Compound	Symmetry	System	Functional	Remark	Result
bare Cu(111) surface	-	tris(dimethylamino)(methyl)silane adsorbed, 0.88 nm² cell, gas at 10 Pa	transition-state theory on optB88-vdW//r²SCAN+rVV10	not checked against measurements	log10 θ$_{mol}$,eq (fractional, non-reactive) at 250 °C -9.4
InN	-	Al$_\text{In}$, neutral, 1e20 defects/cm³	HSE06 (partly with r²SCAN force constants) + T-matrix and Boltzmann transport	the same calculation in r2SCAN missed its lab check	⟨τ$_{ph}$-def⁻¹⟩ at 0.5 THz (IFC perturbation only) 0.0054 ns⁻¹; ⟨τ$_{ph}$-def⁻¹⟩ at 1 THz (IFC perturbation only) 0.088 ns⁻¹; ⟨τ$_{ph}$-def⁻¹⟩ at 1.5 THz (IFC perturbation only) 0.48 ns⁻¹; ⟨τ$_{ph}$-def⁻¹⟩ at 2 THz (IFC perturbation only) 1.7 ns⁻¹; ⟨τ$_{ph}$-def⁻¹⟩ at 3 THz (IFC perturbation only) 21 ns⁻¹; ⟨τ$_{ph}$-def⁻¹⟩ at 4 THz (IFC perturbation only) 34 ns⁻¹
gas-phase ion-pair formation e⁻ + C5F12 → n-C4F9⁻ + CF3⁺ + e⁻	-	parent molecule: perfluoropentane	B2GP-PLYP-D3(BJ)//ωB97X-D3(BJ)	not checked against measurements	thermodynamic threshold (T = 0 K) 10.79 eV
gaseous TaF5(CO)⁺	-	doublet, rearranged, cation of: carbonylpentafluorotantalum	ωB97X-D3(BJ)	-	net atomic charge of tantalum in the Hirshfeld scheme 1.20 e; least positive fluorine partial atomic charge (Hirshfeld) -0.13 e; maximum Hirshfeld atomic charge q$_{max}$(F) 0.08 e; Hirshfeld ρ$_{s}$(Ta) 0.01; lowest Hirshfeld spin population on a single F atom 0.00; maximum Hirshfeld spin population on a single F atom 0.14
Mo adatom on Mo/Si-terminated A15 Mo3Si(100)	-	ideal cut, lowest-energy termination	RPBE	not checked against measurements	effective formation energy with chemical potentials set by the stoichiometric bulk crystal at 300 °C 1.28 eV
charge-compensated Sm-doped tetragonal Hf$_{0.5}$Zr$_{0.5}$O$_{2}$ (P42/nmc) with Sm on 12.5% of cation sites and vacancies on 3.12% of O sites	-	stress-free, one quasi-random Hf14Zr14Sm4O62 cell	r²SCAN+rVV10	the tetragonal cell is distorted, and is tetragonal only on average; nearer to cubic than to tetragonal	mean q$_{B}$(Sm) 2.21 e; mean q$_{B}$(Hf) 2.73 e; mean q$_{B}$(Zr) 2.69 e; mean q$_{B}$(O) -1.37 e
TiN(111), with a full layer of O in the places of the next N, and H on one O in three	-	reaction O-H* + MoOF4 → O-MoF4(OH)*, 0.93 nm² cell	r²SCAN+rVV10	this method missed its lab check on barriers; crowded by its periodic images; the adsorbed molecule is an ion	activation energy from the adsorbed state 0.41 eV
reaction cyclo[CH2CH2CH2CHCH]* → cyclo[CH2CH2CHCHCH]* + H* on N-terminated ε-TaN(10-11)	-	-	RPBE//rev-vdW-DF2	not checked against measurements	ΔE of reaction with adsorbates at infinite separation -0.40 eV
monolayer WSe$_{2}$ capped with amorphous Al$_{2}$O$_{3}$	-	O atom (bonded to 4 Al at 1.86 to 2.27 Å; 6.1 Å into the amorphous Al2O3 from the interface) in a stack	HSE06 ΔSCF on HSE06+D3(BJ) geometries	atoms' shifts narrowly missed their lab check; one small model of the interface	core-level shift (CLS) of O 1s from its mean binding energy at interior sites of the amorphous Al$_{2}$O$_{3}$ -0.12 eV
loss of one O atom from adsorbed WO$_{2}$I$_{2}$ to the W(110) surface, leaving WOI$_{2}$* and O*	-	-	optB88-vdW//rev-vdW-DF2	the same calculation in rev-vdW-DF2 missed its lab check	energy barrier for the surface reaction from the adsorbed initial state 0.65 eV; transition-state energy referenced to the vapour-phase reactant -4.63 eV
an extra Mg atom in amorphous SiOₓ with x = 1.5	-	mean over cells' lowest sites	HSE06 on r²SCAN geometries	not checked against measurements; the glass is a bond-switching model	(2+/0) charge transition level above the VBM 1.71 eV
gaseous SiF4	-	name: silicon tetrafluoride	B2GP-PLYP-D3(BJ)//ωB97X-D3(BJ)	not checked against measurements; the ion is at best metastable	negative-ion vertical detachment energy 2.24 eV
self-diffusion along the Σ9 (221) symmetric [1$\bar{1}$0] tilt boundary of an fcc Rh bicrystal	-	-	PBEsol	the same calculation in r2SCAN missed its lab check	Q along [1$\bar{1}$0] (formation + migration) 2.35 eV; Q along [11$\bar{4}$] (formation + migration) 2.35 eV; minimum activation energy over directions, referenced to bulk diffusion -1.72 eV
near-interface oxygen vacancy in a-HfO$_{2}$/a-Al$_{2}$O$_{3}$	-	5.2 Å into the amorphous HfO2 from interface 2, at a site bonded to 4 Hf, Fermi level at the VBM of amorphous HfO2, against O2 molecules	r2SCAN	one site in one model; a lower structure may be missing; not checked against measurements	ΔH$_{f}$ (q = +2) 0.60 eV
hydroxylated monoclinic HfO2(-111), with 2.3 terminal OH and 2.3 bridging OH per nm²	-	surface Hf atom (bonded to 6 O, and to Br of the adsorbate; 1.7 Å below the adsorbate-free surface's top heavy atom; one of 2 alike) beside the adsorbed product of the step O-H* + HfBr4 → O-HfBr3* + HBr, coverage 0.76 per nm²	r²SCAN ΔSCF on r²SCAN+rVV10 geometries	its lab check passed, but had no case like this; the product may have lower forms; less sure for a transition metal in a compound	hafnium 4f7/2 core-electron binding energy shift (ΔCEBE) from the same level in the substrate 0.10 eV; initial-state contribution to the Hf 4f7/2 core-level shift relative to the substrate peak 0.13 eV; Hf 4f7/2 XPS shift due to final-state effects, measured from the substrate's own peak -0.03 eV
gas-phase dissociative ionization e⁻ + GeMeI2 → GeI2⁺ + CH3 + 2 e⁻	-	-	PBE0-D3(BJ)//ωB97X-D3(BJ)	not checked against measurements	thermodynamic threshold (T = 0 K) 10.32 eV
oxidation of the Ge–H bond in the germanium cluster model GeH(GeH$_{3}$)F-H by HO$_{2}$⁻ in water	-	3 further explicit waters, etchant at 1 mol/L, multistep oxidation	r²SCAN-D4/SMD//B3LYP-D4	this method missed its lab check; the change with temperature is unreliable; ωB97M-V's barriers for Ge and SiGe are far above those from measured etch rates	log10 of the Eyring rate constant per bond (s⁻¹) at 80 °C and 1 M etchant 2.7
clean MgO(100)	-	N atom (bonded to 2 C and Hf) of intact adsorbed Hf(NMe2)4, coverage 0.71 per nm²	r²SCAN ΔSCF on r²SCAN+rVV10 geometries	its lab check passed, but had no case like this	N 1s BE (vs. E$_{vac}$ of the adsorbate-free surface, one-point calibration to experiment) 401.92 eV
C	Fd-3m	Li on C's site, in its lowest form at each charge	r2SCAN	the spin is unsure	(+/0) charge transition level above the VBM 0.51 eV; linear pressure coefficient of ε(+1/0) − E$_{VBM}$ 1 meV/GPa; pressure coefficient of the depth of the (+1/0) charge transition level below the conduction band edge 4 meV/GPa
gaseous AgCl(NH3)	-	name: amminechlorosilver	ωB97X-D3(BJ)	-	Ag–Cl separation 2.278 angstrom; Ag–N separation 2.173 angstrom; Cl-Ag-N bond angle 180 deg
single In atom on unsupported graphene with a six-carbon pore, one hexagon in size, whose 6 pore-edge atoms are substituted by N	-	-	RPBE on r²SCAN+rVV10 geometries	the same calculation in r2SCAN+rVV10 missed its lab check	binding energy at the global-minimum site with respect to the free atom, positive if bound 3.25 eV; saddle-point energy for permeation relative to the free atom -2.85 eV; ΔE$_{min}$ (ref. adatom on pristine sheet) -2.88 eV; energy at the through-sheet saddle point with respect to an adatom on the defect-free sheet -2.49 eV
(Ca, Hf)-codoped w-AlN with Ca on 16.7% and Hf on 16.7% of cation sites	-	(0001) film at +1% biaxial strain, one quasi-random Al32Ca8Hf8N48 cell	PBEsol	the same calculation in r2SCAN+rVV10 missed its lab check	square of the thickness-mode electromechanical coupling factor k$_{t}$ 16.5 %
amorphous 2:1:3 indium-gallium-zinc oxide	-	O atom (bonded to 2 In, 1 Ga and 1 Zn; 3.89 Å from the defect) at interstitial H (charge +1; as a hydroxyl; nearest metals Ga at 2.4 Å, In at 2.6 Å, In at 2.7 Å, In at 2.8 Å and In at 3.1 Å)	r2SCAN	not checked against measurements; a learned potential made the glass; without the cell's charged background, about 0.2 eV higher per unit of positive charge; with the core hole its sign may differ	O 1s BE shift (initial state only) vs. mean O BE of the defect-free film 0.06 eV; initial-state ΔBE(O 1s) vs. the same atom without the defect 0.03 eV
gas-phase dissociative ionization e⁻ + YMe2 → YMe⁺ + CH3 + 2 e⁻	-	-	r²SCAN-D4//ωB97X-D3(BJ)	not checked against measurements	thermodynamic threshold (T = 0 K) 8.43 eV